DFT results

r²SCAN run on cesium potassium zinc selenide CsK3Zn2Se4 (Cm, monoclinic) finished: total (electronic + ionic) dielectric constant = 8.6